Simulation summary

Cl at the Cu/TaN coincidence phase boundary, (111) plane of Cu against the N-terminated (0001) plane of WC-type TaN, solute coverage 1 atom per 0.66 nm², 4:3 coincidence cell, 30° rotation, TaN strained -0.6% and -0.6% by r²SCAN (remark: this method missed its lab check; an idealized interface, with no sites tried inside the TaN; the fracture surfaces are metastable; the host has moments that may be an artifact) => Δ(2γ_int) per solute atom in the Rice-Wang model, solute on the TaN fracture surface (negative = embrittling) -5.15 eV, change in work of separation per unit area, solute on the TaN fracture surface -1.24 J m⁻²
amorphous Ga-Zn mixed oxide with a molar Ga-to-Zn ratio of 2:1, Ga atom (with a share of the trapped electrons; neighbours O at 1.85, 1.88 and 1.93 Å; nearest metal Ga at 2.64 Å; 1.61 Å from the defect) at an O vacancy (charge 0; the missing O was bonded to 3 Ga; nearest metals Ga at 1.4 Å, Ga at 1.6 Å, Ga at 2.3 Å, Zn at 3.2 Å and Ga at 3.3 Å) by LAK on r2SCAN geometries (remark: such values missed their lab check; a learned potential made the glass) => ⁷¹Ga quadrupole coupling C_Q (eQV_zz/h) -20.0 MHz, η (EFG) 0.38
cubic In₂O₃, Ni dopant on an In site, charge 0, spin 1/2, on the In site with 6 O at a mean 2.18 Å, about Ci symmetry, nucleus: O with 1 Ni at 1.96 Å and 3 In at 2.19 to 2.25 Å, 1.96 Å from the atom with the most spin, mean of 2 alike by HSE => ¹⁷O hyperfine coupling (A_xx + A_yy + A_zz)/3 -9.22 MHz, anisotropic part b of the ¹⁷O hyperfine interaction (A∥ = a_iso + 2b) 4.94 MHz, oxygen-17 quadrupole coupling constant (QCC) -4.61 MHz, quadrupole asymmetry parameter 0.37, net spin within the atom's Voronoi cell -0.039 electrons, integrated s spin density inside the atomic PAW sphere 0.001 electrons
gaseous SiCl(NMe2)3, name: chlorotris(dimethylamino)silane by ωB97X-D3(BJ) => d(Si–Cl) 2.087 Å, centre-to-ligand Si–N distance 1.700 Å, smallest angle subtended at silicon by its chlorine and nitrogen neighbours 106 °, maximum Cl–Si–N valence angle 109 °, smallest N–Si–N bond angle 109 °, max. bond angle N-Si-N 113 °
the gas-phase protolysis Cu(acac)2 + HI → Cu(acac)I + Hacac, Hacac: acetylacetone (enol), acac: acetylacetonate by r2SCAN-D4//ωB97X-D3(BJ) (remark: the same calculation in ωB97M-V missed its lab check on transition metals' reaction enthalpies) => enthalpy change of the reaction at 298 K -14.8 kJ mol⁻¹
diamond (C), divacancy (V2), charge +1, spin 1/2, about Cs symmetry, nucleus: C with 3 C at 1.49 to 1.51 Å, with the most spin, mean of 2 alike by DD-PBE0 on HSE06 geometries (remark: may be spin-contaminated) => isotropic ¹³C hyperfine coupling constant 135 MHz, ¹³C anisotropic hyperfine parameter b (A∥ = a + 2b) 39.0 MHz, net spin within the atom's Voronoi cell 0.375 electrons
Ge (Fd3̄m, no. 227), Co_Ge at the 30° Shockley partial, Burgers vector 1/6⟨112⟩, line along ⟨110⟩, glide plane (111), core structure: glide set, with its core atoms paired along the line, one defect per 16.1 Å of line by r²SCAN (remark: this method missed its lab check in Si) => defect–dislocation binding energy at midgap E_F, q = -1 at the core and q = -2 in the bulk, positive for attraction 0.66 eV, dislocation binding energy of the defect with charge -1, positive if attractive 0.60 eV
rhombohedral YOF, B dopant on an Y site by r²SCAN (remark: this charge state isn't settled) => distance between B and its nearest neighbor O in the +3 charge state 1.43 Å, B displacement from the ideal lattice site, charge state +3 1.04 Å, distance between B and its nearest neighbor O in the +2 charge state 1.46 Å, B displacement from the ideal lattice site, charge state +2 0.97 Å, distance between B and its nearest neighbor O in the 0 charge state 1.51 Å, B displacement from the ideal lattice site, charge state 0 0.97 Å
alpha-MoSi₂ (I4/mmm, no. 139), P dopant on a Mo site by RPBE (remark: not checked against measurements) => lowest eigenvalue of the elastic dipole tensor (positive for lattice expansion) 2.1 eV, middle principal value of the elastic dipole tensor P_ij (positive = expands the crystal) 11.0 eV, highest principal component of the elastic dipole tensor, P_max (positive for expansion of the host) 12.9 eV
(100)-oriented Si₀.₅Ge₀.₅ in the 2×1 dimer reconstruction with one chemisorbed H at every dimer atom, O atom (in C5H9O2; bonded to C, and to Si of the surface; accepting an H bond from O) of reacted acetylacetone (enol) (turned into C5H9O2 (with H from the slab, on Si)), surface coverage 0.82 nm⁻² by r2SCAN on r2SCAN+rVV10 geometries (remark: one random arrangement of the alloy; other products may be lower) => ground-state Bader charge of O -1.38 e, Bader atomic charge q(O) in the core-hole final state, hole charge counted -0.82 e, extra electrons in the adsorbate's Bader volumes with the core hole relative to the ground state (overestimate of charge transfer) 0.20
wurtzite AlN with Mg on 25% of the cation sites and Ta on 12.5% of the cation sites, (0001) film at +3% biaxial strain, one quasi-random Al30Mg12Ta6N48 cell, single domain by r²SCAN (remark: not checked against measurements; functionals disagree widely) => piezoelectric coefficient e33 3.17 C m⁻²
OH- and NH-covered beta-phase Si₃N₄(0001) (6.0 and 6.0 per nm², respectively), Hf atom (in C6H18HfN3; bonded to 3 N, and to O of the surface) of the adsorbed product of the step O-H* + Hf(NMe2)4 → O-Hf(NMe2)3* + HNMe2, surface coverage 0.67 nm⁻² by r2SCAN ΔSCF on r2SCAN+rVV10 geometries (remark: not checked against measurements; the surface is metastable, as it has a lower form; the product may have lower forms; less sure for a transition metal in a compound) => ΔBE(Hf 4f7/2) vs. Hf bound to 4 N in Hf(NMe2)4(g) 0.61 eV, initial-state part of the Hf 4f7/2 shift (relative to Hf bonded to 4 N in gaseous Hf(NMe2)4) 1.24 eV, final-state (screening) part of the Hf 4f7/2 shift (relative to Hf bonded to 4 N in gaseous Hf(NMe2)4) -0.63 eV